Simulation summary

Calculations on HgZnSeTe in P3m1 with Stillinger-Weber (force field) yield an elastic stiffness coefficient c44 of 20.05 GPa, a Poisson's ratio (Hill) of 0.346, a polycrystalline longitudinal elastic wave velocity v_l of 3.381 km s⁻¹, a polycrystalline transverse sound velocity of 1.642 km s⁻¹ and a θ_D from the mean sound velocity of 181.6 K.
With CHGNet 0.3.0 (machine-learned potential), we obtain for rhombohedral MoV2TaO6 in R3, no. 146 (remark: doubtful: it relaxed to a cell whose proportions differ from the given one's by over 8%) an elastic stiffness coefficient c44 of 34.66 GPa, a Poisson's ratio (Hill) of 0.371, a polycrystalline longitudinal elastic wave velocity v_l of 4.630 km s⁻¹, a polycrystalline transverse sound velocity of 2.098 km s⁻¹ and a θ_D from the mean sound velocity of 307.3 K.
Calculations on trigonal WZrC in P3m1, no. 156 with PET-OMat-S (machine-learned potential) yield an elastic stiffness coefficient c44 of 73.27 GPa, a Poisson's ratio (Hill) of 0.310, a polycrystalline longitudinal elastic wave velocity v_l of 5.424 km s⁻¹, a polycrystalline transverse sound velocity of 2.843 km s⁻¹ and a θ_D from the mean sound velocity of 388.5 K.
With PBEsol, we obtain for trigonal AlGaYN3 in P3m1, no. 156 (remark: doubtful: the cell is unstable against strain in DFT) an elastic stiffness coefficient c44 of 79.20 GPa.
Calculations on rhombohedral InScN2 in R-3m, no. 166 with PET-MAD-S 1.6 (machine-learned potential) yield an elastic stiffness coefficient c44 of 90.15 GPa, a Poisson's ratio (Hill) of 0.253, a polycrystalline longitudinal elastic wave velocity v_l of 7.275 km s⁻¹, a polycrystalline transverse sound velocity of 4.182 km s⁻¹ and a θ_D from the mean sound velocity of 605.7 K.
Calculations on tetragonal MoTiNa2O6 in P4/mmm, no. 123 with PET-MAD-S 1.6 (machine-learned potential) yield an elastic stiffness coefficient c44 of 73.22 GPa, a Poisson's ratio (Hill) of 0.255, a polycrystalline longitudinal elastic wave velocity v_l of 8.681 km s⁻¹, a polycrystalline transverse sound velocity of 4.978 km s⁻¹ and a θ_D from the mean sound velocity of 730.1 K.
Calculations on TiV2RuO6 in R3 with MACE-MPA-0 (machine-learned potential) yield an elastic stiffness coefficient c44 of 74.57 GPa.
Calculations on tetragonal Au2AgN in P4/mmm, no. 123 with PBEsol yield an elastic stiffness coefficient c44 of 10.39 GPa and a Poisson's ratio (Hill) of 0.387.
With PET-MAD-S 1.6 (machine-learned potential), we obtain for tetragonal GeHgSTe in P4/mmm, no. 123 an elastic stiffness coefficient c44 of 20.95 GPa.
Calculations on rhombohedral Ga3In4P7 in R3m, no. 160 with PET-OMat-S (machine-learned potential) yield an elastic stiffness coefficient c44 of 31.93 GPa, a Poisson's ratio (Hill) of 0.264, a Vickers hardness (empirical model) of 5.425 GPa, a polycrystalline longitudinal elastic wave velocity v_l of 5.066 km s⁻¹, a polycrystalline transverse sound velocity of 2.868 km s⁻¹ and a θ_D from the mean sound velocity of 329.0 K.
With PET-OMAD-S (machine-learned potential), we obtain for Cs3Rb2Br2I3 in I4/mmm an elastic stiffness coefficient c44 of 2.26 GPa.
With PBE+D3(BJ), we obtain for trigonal zirconium(IV) selenide in P-3m1, no. 164 an elastic stiffness coefficient c44 of 15.19 GPa and a Poisson's ratio (Hill) of 0.201.
With MACE-MPA-0 (machine-learned potential), we obtain for tetragonal Ni3Pt3Fe2 in P4mm, no. 99 an elastic stiffness coefficient c44 of 124.2 GPa.
With PBE, we obtain for Ru in Fm-3m an elastic stiffness coefficient c44 of 248.4 GPa, a Poisson's ratio (Hill) of 0.246, a polycrystalline longitudinal elastic wave velocity v_l of 6.797 km s⁻¹, a polycrystalline transverse sound velocity of 3.944 km s⁻¹ and a θ_D from the mean sound velocity of 541.2 K. When Ru (A3, P63/mmc) is measured, the Debye temperature is 580 K. When Ru (hcp, P63/mmc) is measured, the Poisson's ratio is 0.25 (298 K, annealed), the longitudinal speed of sound is 6534 m/s and the transverse speed of sound is 3740 m/s, or 3.74 km/s.
Calculations on Ti4Al2CP in P-3m1 with MACE-MPA-0 (machine-learned potential) yield an elastic stiffness coefficient c44 of 103.5 GPa.
Calculations on tetragonal Pd2CaPAs in P4mm, no. 99 with SevenNet-l3i5 (machine-learned potential) yield an elastic stiffness coefficient c44 of 11.63 GPa.